Computed values

Formula & Space group & Case & Theory & Remark & Result \\
\hline
InGaZnO4 (R3m) with Tl on 11.1% of the Zn sites (1.4×10²¹ cm⁻³) & - & crystal with Ga and Zn in separate layers, periodic array of neutral dopants, at the undoped r2SCAN lattice, no spin-orbit coupling & r²SCAN & not checked against measurements; one dopant per cell can't show mixed charge states & number of free electrons donated by each dopant atom 1 \\
clean GaN(10$\bar{1}$0) (ε$_{∥}$ = −1.5%) & - & reaction NH3(g) → NH2* + H* (dissociative adsorption; NH2 goes to the Ga atom and H to the N atom) at two bonded surface atoms (bare Ga and bare N), 1.28 nm² cell & ωB97M-V//r2SCAN+rVV10 & not checked against measurements & ΔE$_{ads}$ before reaction (negative if bound) -1.67 eV; energy change from the separated reactants to the product, at the best site located -2.23 eV \\
cobalt metal & #225 & C atom adsorption on the (111) surface, unreconstructed, with the B step (close-packed, with a triangular microfacet), on the vicinal (332) surface with terraces 11.3 Å wide, one C per 7.3 Å of step & GGA-PBEsol & the same calculation in r2SCAN+rVV10 missed its lab check & step binding energy (most stable step site vs. most stable terrace site, positive if the step is favored) 0.50 eV; step energy change Δβ per unit length (C moved from terrace to step) -69 meV/Å; dilute-limit Boltzmann estimate of log10(best step site occupancy/best terrace site occupancy) at 25 °C 8.5; dilute-limit Boltzmann estimate of log10(best step site occupancy/best terrace site occupancy) at 200 °C 5.4; dilute-limit Boltzmann estimate of log10(best step site occupancy/best terrace site occupancy) at 400 °C 3.8 \\
ZrSi2 & Cmcm & interstitial C next to a vacancy of Zr & RPBE & not checked against measurements & defect formation energy relative to the lowest-energy C site at the Zr-rich limit where a native defect becomes spontaneous 3.21 eV; defect formation energy relative to the lowest-energy C site at the Si-rich limit where a native defect becomes spontaneous 0.00 eV; formation energy above that of the most favorable C site, for chemical potentials at the middle of their allowed range 0.99 eV \\
amorphous Ga-Zn oxide (Ga:Zn = 5:1) & - & Ga atom (bonded to 4 O at 1.77 to 1.93 Å), defect-free, quenched sample 3 & LAK on r2SCAN geometries & such values missed their lab check; a learned potential made the glass & ⁷¹Ga quadrupole coupling constant (C_Q) -33.0 MHz \\
monoclinic hafnium(IV) oxide & - & Ti–O defect pair (Ti$_\text{Hf}$–O$_\text{i}$), charge -1, spin 1/2, about C1 symmetry, nucleus: Hf with 8 O at 2.06 to 2.31 Å, 2.18 Å from the atom with the most spin & PBEsol on HSE06 geometries & this charge is never the stable one & net spin within the atom's Voronoi cell -0.009 electrons \\
reaction Al(C2H5)3* → Al(C2H5)2* + C2H5* on Al-terminated θ-CuAl2(001) precovered with 2.2 Me-amd per nm² & - & 1.83 nm² cell, Me-amd: N,N'-dimethylacetamidinate & harmonic transition-state theory on r2SCAN+rVV10//rev-vdW-DF2 & the same calculation in rev-vdW-DF2 missed its lab check on clean surfaces' barriers; the surface itself rearranges; the layer has a lower arrangement that the search missed; the barrier may be too high, as the path starts above the reactants' lowest state; the saddle has no imaginary mode on a rigid slab; the layer rearranges into a higher form than its reference, and a lower one may exist; may be too fast, as any rise to the separated fragments isn't counted & log10 of the rate constant of the forward reaction in s⁻¹ at 200 °C 7.0; log10 of the rate constant of the forward reaction in s⁻¹ at 300 °C 7.6; log10 of the rate constant of the forward reaction in s⁻¹ at 400 °C 8.1 \\
the reaction CF2C(O)CC(CF3)O* → CF3C(O)CC(CF)O* + F* on Rh(100) & - & - & r2SCAN+rVV10//rev-vdW-DF2 & the same calculation in rev-vdW-DF2 missed its lab check & activation energy from the adsorbed reactant 0.59 eV \\
amorphous ternary oxide containing indium and gallium in a mole ratio of 1 to 2 & - & Ga atom (bonded to 4 O; 3.72 Å from the defect) at interstitial H (charge +1; as a hydroxyl; nearest metals Ga at 2.5 Å, Ga at 2.7 Å, Ga at 2.7 Å, In at 2.7 Å and Ga at 3.3 Å) & LAK on r2SCAN geometries & such values missed their lab check; a learned potential made the glass & ⁷¹Ga quadrupole coupling constant (C_Q) -19.2 MHz \\
amorphous In-Ga-Zn oxide (In:Ga:Zn = 1:4:1) & - & O atom (bonded to 2 In, 1 Ga and 1 Zn; 3.77 Å from the defect) at an O vacancy holding one H (charge -1; as H on metal; the missing O was bonded to 2 Ga; nearest metals Ga at 1.9 Å, Ga at 2.3 Å, Zn at 2.6 Å, Ga at 2.9 Å and Zn at 3.0 Å) & r²SCAN & such values missed their lab check; a learned potential made the glass; metals trap two of the electrons, and in HSE06 such forms are almost never as stable as charge +1 & ¹⁷O quadrupole coupling C_Q (eQV_zz/h) -2.73 MHz; EFG tensor asymmetry 0.50 \\
amorphous ternary oxide containing gallium and zinc in a mole ratio of 1 to 2 & - & Zn atom (bonded to 4 O at 1.97 to 2.10 Å), defect-free, quenched sample 7 & LAK on r2SCAN geometries & such values missed their lab check; a learned potential made the glass & ⁶⁷Zn C_Q 45.7 MHz \\
HfZrO4 & Pc & Si on Hf's site, net spin 0 μB at charge 0 and 1 μB at charge -1, in a metastable form at charge -1 & HSE & it has rearranged away from the named sites; from an extrapolated curve; such barriers missed their lab check, and real ones can be far lower & electron capture barrier E$_{b}$ (classical, CCD, initial charge state q = 0) 0.10 eV; Marcus barrier for electron capture in charge state 0 0.11 eV \\